Simulation summary

At the r²SCAN on HSE06 geometries level, Na on Mg's site in MgO (Fm-3m) (charge 0, spin 1/2, about Cs symmetry, nucleus: Na with 6 O at 2.17 to 2.23 Å, part of the defect, 2.23 Å from the atom with the most spin) (remark: HSE06, which gave the structure, may spread the hole too far; its structure isn't quite that of the measured centre; the isotropic part lacks core polarization) shows an isotropic ²³Na hyperfine coupling a of -8.63 MHz and an axial ²³Na hyperfine coupling b (A∥ = a + 2b) of 2.24 MHz.